DFT results

crystal	symmetry	system	theory	result
V3B4	Immm	(010) surface, 6.0 Å film	GGA-PBEsol	surface energy 4.48 J/m2
InAl2P2As	I-4m2	-	HSE	volume 22.9 Å³/atom
Pd1 Ru1 Si4	R-3m, rhombohedral	Al at the Si position (4-fold site), 25% Al doping	HSE	density of states within about 0.4 eV of the Fermi level 0.401 states/eV per atom
Co1 Fe4 Ni2 Pd1	Pm, monoclinic	neutral missing Ni atom (site 4 of 4), simulation box of 48 atoms	r²SCAN	density of states within about 0.4 eV of the Fermi level 0.591 states/eV per atom; spin polarisation near the Fermi level -55.58 %; net spin moment of the cell 92.9 μB; largest spin moment on one atom 3.183 μB